## AlRh2Si (P4/mmm, no. 123)
optPBE-vdW results
volume: 13.5 Å³ per atom